DFT results

Formula	Space group	System	Method	Remark	WF [eV]
Pt2CuAl	#139	(100) surface, film 4.0 angstroms in thickness	DFT (r2SCAN)	doubtful	5.09
MnNi5	#65	(010) surface, film 20.9 angstroms in thickness	DFT (r2SCAN)	-	4.65
AgCuZn2	#119	(100) surface, film 9.3 angstroms in thickness	DFT (r2SCAN)	-	4.30
TaPd3	-	slab cut parallel to the (10-10) plane, ~14 Å slab cut parallel to {10-10} of the hexagonal parent structure, with Ni occupying the outermost Pd sites	HSEsol	-	4.92
WMo9	P4/mmm	(110) surface, 4.4 Å film	HSE12	-	4.57
MgPtAs	#216	(110) surface, film 10.7 angstroms in thickness	vdW-DF-cx	-	4.42
Ca3Mg4	#176	(0001) surface, film 8.2 angstroms in thickness	hybrid DFT (HSE06)	-	3.33
LaNi2SnP	#129	(100) surface, film 10.6 angstroms in thickness	DFT (PBEsol)	-	3.85
Sr2CaMg3	-	slab cut parallel to the (110) plane, about 9 Å thick, orientation given in the ordered crystal's axes, with barium in place of the outermost calcium	hybrid DFT (HSE06)	-	2.77
Ag3CuAl2	#99	(110) surface, film 4.3 angstroms in thickness	hybrid DFT (HSE06)	-	4.20
ScZrAl	I4mm	(100) surface, 11.0 Å film	DFT (r2SCAN)	-	3.52
CsMo3Te3	-	slab cut parallel to the (10-10) plane, ca. 9 Å thick, outermost cesium exchanged for rubidium	DFT (PBEsol)	doubtful	3.02
ordered CaMg1.5Zn0.5	#194	(10-10) surface, film 15.9 angstroms in thickness	DFT (PBEsol)	-	3.16
Bi2Sb4SeTe8	-	neutral selenium-on-antimony antisite defect (site 3 of 4) in a sheet, 30 atoms/cell	r2SCAN+D3(BJ)-ATM	doubtful	5.06
Ti2NbRh3	#123	(110) surface, film 8.2 angstroms in thickness	r2SCAN+SOC	-	4.27
YbAl2Ge2	-	slab cut parallel to the (0001) plane, ca. 14 Å thick, outermost aluminum exchanged for indium	DFT (LDA)	-	4.13